DFT results

[ωB97X-D3(BJ)] gaseous GeCp(OH), name: (cyclopentadienyl)(hydroxo)germanium: net atomic charge of germanium in the Hirshfeld scheme = 0.29 e, Hirshfeld charge on the Cp ligand = -0.07 e, Hirshfeld charge on the hydroxyl group = -0.22 e
[rev-vdW-DF2] P in place of one Ni atom in the top plane of the ferromagnetic Ni(100) surface: Δz of P from the topmost clean-surface atoms (positive outward) = -0.12 Å, P displacement from the ideal lattice site = 0.12 Å, nearest-neighbor P–Ni distance = 2.36 Å, q_Bader(P) = -0.28 e, change in the slab's magnetic moment = -2.4 μB, max. host atom displacement = 0.09 Å
[RPBE] Ta impurity at the (11-22) symmetric tilt boundary with [1-100] tilt axis in hexagonal close-packed Ru, A = 0.95 nm² per solute (remark: only its sign in r2SCAN was checked against measurements): change in Griffith work of interfacial separation per solute atom (Rice-Wang, negative if embrittling), solute kept at the site where cleavage finds it = 0.27 eV
[harmonic transition-state theory on optB88-vdW//rev-vdW-DF2] the reaction TiCl* → Ti* + Cl* on Al-terminated γ-TiAl(110) (remark: the same calculation in rev-vdW-DF2 missed its lab check on barriers): log10 k_fwd (s⁻¹) at 200 °C = 2.1, log10 k_fwd (s⁻¹) at 300 °C = 3.9, log10 k_fwd (s⁻¹) at 400 °C = 5.1, log₁₀(k_−1/s⁻¹), reverse step, per site with θ = 1 for each reacting adsorbate, T = 300 °C = 12.1